1. Rh2O3(II)-type In2O3: HSE06+D3(BJ)-ATM computed band gap 2.48 eV [experiment: In2O3 (Ia-3): optical gap 3.75 eV (undoped)]
2. ordered Ga0.75Al0.25As (P3m1, trigonal): r2SCAN volume 22.8 Å³/atom
3. ordered Hf0.5Zr0.5C (Fd-3m, cubic): PBEsol formation energy -0.97 eV/atom
4. ScTeCl, sheet: PBE ionization potential 6.90 eV